Computed values

Compound; Space group; Functional; E_form [eV per atom]
La2ScAlO6; P2_1/c; r²SCAN; -3.71